| compound | space group | system | functional | HSE06 refractive index at 589 nm | HSE06 birefringence at 589 nm |
|---|---|---|---|---|---|
| GeO₄Ti | Cmmm | wavelength: 589 | HSE06 hybrid DFT | 2.19 | 0.156 |